[DFT (r2SCAN)] GaN, (Nᵢ–B_Ga) defect complex, charge 0, Cs symmetry, local vibrational mode: the 10th highest of 10, in a phonon gap: fractional contribution to the kinetic energy of the mode from one nitrogen atom located 1.36 Å from the defect nitrogen = 0.25, kinetic energy distribution (KED) fraction for the N atom in the defect = 0.19, fraction of the mode's kinetic energy on one N atom 1.66 Å from the defect B atom = 0.14, kinetic energy distribution (KED) fraction for the B atom in the defect = 0.08, kinetic energy distribution (KED) fraction for one gallium atom in the vicinity of the defect = 0.08
[DFT (r2SCAN)] InP, (O_P–N_P) defect complex, charge +1, Cs symmetry, local vibrational mode: the highest of 6, mainly a stretch of In-N (remark: the structure may be metastable in r2SCAN): kinetic energy distribution (KED) fraction for the N atom in the defect = 0.94, fraction of the mode's kinetic energy on one In atom 2.17 Å from the defect N atom = 0.04, angle between ⟨111⟩ and the displacement of the defect N atom = 22 deg
[DFT (r2SCAN)] A-type La₂O₃, (Si_La–N_O) defect complex, charge 0, at a 4-fold site of O, C1 but nearly Cs symmetry, local vibrational mode: the 2nd highest of 5: kinetic energy distribution (KED) fraction for the Si atom in the defect = 0.46, mode kinetic energy fraction on O at 1.68 Å from the defect Si atom (higher value of 2 such neighbors) = 0.29, fraction of the mode's kinetic energy on an O atom 1.68 Å from the defect's Si (smaller fraction of 2 such atoms) = 0.22, angle between the c axis and the displacement of the defect Si atom = 88 deg
[DFT (r2SCAN)] 2H-MoS2 (P63/mmc), O on S's site, 2H polytype, at the measured lattice, charge 0, C3v symmetry, local vibrational mode: the highest of 3: kinetic energy distribution (KED) fraction for the O atom in the defect = 0.83, kinetic energy fraction of the mode localised on the largest contributor of the 3 Mo neighbours at 2.06 Å from the defect O = 0.03, fraction of the mode's kinetic energy on a Mo atom 2.06 Å from the defect's O atom (2nd largest fraction among 3 such atoms) = 0.03, 3rd highest kinetic energy distribution (KED) fraction among the 3 molybdenum atoms 2.06 Å from the defect's oxygen = 0.03, angle between the c axis and the displacement of the defect O atom = 0 deg
[DFT (r2SCAN)] ZnTe, Hᵢ center, charge +1, C3v symmetry, local vibrational mode: the highest of 2, mainly a stretch of Te-H: kinetic energy distribution (KED) fraction for the H atom in the defect = 0.99, angle between ⟨111⟩ and the displacement of the defect H atom = 0 deg
[DFT (r2SCAN)] alpha-quartz GeO₂, (Hᵢ–V_Ge) defect complex, charge 0, C1 symmetry, local vibrational mode: the highest of 4, mainly a stretch of O-H: kinetic energy distribution (KED) fraction for the H atom in the defect = 0.94, fraction of the mode's kinetic energy on one O atom 0.97 Å from the defect H atom = 0.06, angle between the c axis and the displacement of the defect H atom = 87 deg
[DFT (r2SCAN)] Ge, (Si_Ge–Si_Ge) defect complex, at the measured lattice, charge 0, D3d symmetry, local vibrational mode: the 2nd highest of 3, shared by the defect's Si and Si, 2-fold degenerate: 3rd highest kinetic energy distribution (KED) fraction among the 4 germanium atoms 2.42 Å from the defect's silicon = 0.03, fraction of the mode's kinetic energy on a Ge atom 2.42 Å from the defect's Si atom (4th largest fraction among 4 such atoms) = 0.03
[DFT (r2SCAN)] wurtzite AlN (P63mc), B on Al's site next to Si on Al's site, charge +1, C1 symmetry, local vibrational mode: the highest of 4 (remark: may lie within the host's longitudinal optical band): kinetic energy distribution (KED) fraction for the B atom in the defect = 0.31, fraction of the mode's kinetic energy on one N atom 1.72 Å from the defect Si atom = 0.25, kinetic energy distribution (KED) fraction for the Si atom in the defect = 0.08, mode kinetic energy fraction on N at 1.56 Å from the defect B atom (higher value of 2 such neighbors) = 0.05, fraction of the mode's kinetic energy on an N atom 1.56 Å from the defect's B (smaller fraction of 2 such atoms) = 0.04, fraction of the mode's kinetic energy on one N atom 1.55 Å from the defect B atom = 0.04
[DFT (r2SCAN)] ZnSe, (Hᵢ–Al_Zn) defect complex, charge 0, C3v symmetry, local vibrational mode: the 3rd highest of 3, 2-fold degenerate: kinetic energy distribution (KED) fraction for the Al atom in the defect = 0.81, kinetic energy fraction of the mode localised on the largest contributor of the 3 Se neighbours at 2.44 Å from the defect Al = 0.05, fraction of the mode's kinetic energy on a Se atom 2.44 Å from the defect's Al atom (2nd largest fraction among 3 such atoms) = 0.05, 3rd highest kinetic energy distribution (KED) fraction among the 3 selenium atoms 2.44 Å from the defect's aluminum = 0.05
[DFT (r2SCAN)] polar orthorhombic HfO₂ (Pca2₁), (V_Hf–Si_Hf) defect complex, charge -4, C1 symmetry, local vibrational mode: the highest of 3, mainly a stretch of O-Si: fraction of the mode's kinetic energy on one O atom 1.58 Å from the defect Si atom = 0.59, kinetic energy distribution (KED) fraction for the Si atom in the defect = 0.38
[DFT (r2SCAN)] MgO, B_Mg center, charge -1, C4v symmetry, local vibrational mode: the only one, mainly a stretch of O-B: kinetic energy distribution (KED) fraction for the B atom in the defect = 0.51, fraction of the mode's kinetic energy on one O atom 1.35 Å from the defect B atom = 0.46, angle between ⟨100⟩ and the displacement of the defect B atom = 0 deg
[DFT (r2SCAN)] cubic Y₂O₃ (Ia-3), Si_Y center, charge +2, C1 but nearly C2 symmetry, local vibrational mode: the highest of 4, mainly a stretch of O-Si: mode kinetic energy fraction on O at 1.68 Å from the defect Si atom (higher value of 2 such neighbors) = 0.46, kinetic energy distribution (KED) fraction for the Si atom in the defect = 0.41, fraction of the mode's kinetic energy on an O atom 1.68 Å from the defect's Si (smaller fraction of 2 such atoms) = 0.07, angle between ⟨110⟩ and the displacement of the defect Si atom = 16 deg
[DFT (r2SCAN)] HfZrO₄ (Pc), (Si_Hf–C_O) defect complex, polar orthorhombic phase, Hf and Zr in alternate (001) planes, charge +2, at a 4-fold site of O, C1 symmetry, local vibrational mode: the highest of 3: kinetic energy distribution (KED) fraction for the C atom in the defect = 0.70, fraction of the mode's kinetic energy on one O atom 1.44 Å from the defect C atom = 0.16, kinetic energy distribution (KED) fraction for the Si atom in the defect = 0.08, fraction of the mode's kinetic energy on one O atom 1.50 Å from the defect C atom = 0.05
[DFT (r2SCAN)] α-Al₂O₃, (Ga_Al–C_O) defect complex, charge +3, C1 symmetry, local vibrational mode: the 2nd highest of 2, an asymmetric O-C-O stretch: kinetic energy distribution (KED) fraction for the C atom in the defect = 0.55, fraction of the mode's kinetic energy on one O atom 1.43 Å from the defect C atom = 0.23, fraction of the mode's kinetic energy on one O atom 1.41 Å from the defect C atom = 0.06, angle between the c axis and the displacement of the defect C atom = 69 deg
[DFT (r2SCAN)] AlAs, (Hᵢ–V_As) defect complex, charge -1, Cs symmetry, local vibrational mode: the 2nd highest of 5, a bend or wag of H across its bonds to Al and Al: kinetic energy distribution (KED) fraction for the H atom in the defect = 0.94, angle between ⟨110⟩ and the displacement of the defect H atom = 1 deg